{"compound": "pristine molybdenum (110) substrate", "system": "surface Mo atom (bonded to 10 Mo, and to 2 C and O of the adsorbate; 0.1 Å above the adsorbate-free surface's top heavy atom) beside intact adsorbed 2,2,6,6-tetramethyl-3,5-heptanedione (enol), surface coverage 0.65 nm⁻²", "method": "PBEsol ΔSCF on r2SCAN+rVV10 geometries", "remark": "its lab check passed, but had no case like this", "EB(Mo 3d5/2) (EF = 0, calibrated to one experimental line) [eV]": 227.75, "EB(Mo 3d5/2) − EB(substrate Mo 3d5/2) [eV]": -0.15}